Calculated properties

* zircon (ZrSiO4): r2SCAN meta-GGA calculated direct band gap 5.460 eV
* orthorhombic ScGa2AlN4 (space group #65), under biaxial strain of +3% in the (010) plane: evGW0@r2SCAN calculated direct band gap 1.425 eV
* cubic CsK2As (space group #225): HSE06 hybrid DFT calculated direct band gap 1.558 eV
* GePb2Si2C4Sn (space group P1), +1% uniaxial strain along [001], other dimensions held: LAK calculated direct band gap 0.906 eV
* Sr2SeF2 (space group I4/mmm), on the lattice of Ba2SeF2: LDA+SOC calculated direct band gap 1.707 eV
* orthorhombic RbAuO2 (space group #63): HSE06 hybrid DFT calculated direct band gap 3.687 eV
* rhombohedral Cd4HgSe5 (space group #160), external pressure of 8 GPa: HSE06 hybrid DFT calculated direct band gap 1.191 eV
* orthorhombic Cs2HgClBr3 (space group #71): DD-r2SCANH calculated direct band gap 4.347 eV
* tetragonal CsLiZnS2 (space group #119): HISS+SOC calculated direct band gap 4.231 eV
* triclinic Na2La4Ta2S11O (space group #1), external pressure of 1.5 GPa: HSE06 hybrid DFT calculated direct band gap 2.385 eV
* Hf2ZrTiS4Se4 (space group C2/m): LDA (VWN) (remark: doubtful: the gap is so narrow that the bands may be crossed or inverted) calculated direct band gap 0.073 eV
* monoclinic Si (space group #12), under biaxial strain of +4.5% in the (001) plane: B3LYP calculated direct band gap 1.152 eV [lab value: unstrained Si (phase not stated): smallest direct gap = 3.4 eV (4 K)]